Computed values

formula, case, functional, remark, result
Q³ α-cristobalite SiO2(101) surface (4.9 SiOH nm⁻²), "band of the Hf-N stretch of N bonded to two C and Hf (mixed with the rock of CH3 bonded to N; one mode per cell) at the reacting site after the step O-H* + HfCp(NMe2)3 → O-Hf(C5H5)(NMe2)2* + HNMe2, lateral cell size 1.6 nm²", rev-vdW-DF2, not checked against measurements; the product may have lower forms, infrared intensity per cell for polarization perpendicular to the surface 0.2 km/mol
bare (0001) surface of β-Si3N4, "band of the symmetric Si-N stretch of N bonded to Hf and two Si (mixed with the skeletal bend at Si bonded to Cl, Hf and three N; one mode per cell) at the reacting site after the step HfCl4 → HfCl3* + Cl*, lateral cell size 1.5 nm²", PBEsol, "not checked against measurements; the product may have lower forms; less sure, as it couples to atoms that were held; rough, from few k-points", "IIR per cell (in-plane, x + y) 10 km/mol"
clean Si(111)-2×2 with adatoms, "band of the bend of SiH bonded to three Si (2 modes per cell) at the reacting site after the step GeH4(g) → GeH3* + H* (at an adatom and the nearest rest atom (bare Si and bare Si)), lateral cell size 1.5 nm²", r²SCAN+rVV10, "not checked against measurements; this method's intensities are noisy on Si and Ge, and weak ones by twofold or more; the product may have lower forms", infrared intensity per cell for polarization perpendicular to the surface 0.0 km/mol
otherwise H-passivated (110) surface of Ge, "band of the umbrella of SiH3 bonded to Si (one mode per cell) at the reacting site after the step Si2H6(g) → Si2H5* + H* (at two bonded surface atoms (bare Ge and bare Ge)), lateral cell size 1.4 nm²", r²SCAN+rVV10, "not checked against measurements; this method's intensities are noisy on Si and Ge, and weak ones by twofold or more; the product may have lower forms", infrared intensity per cell for polarization perpendicular to the surface 32 km/mol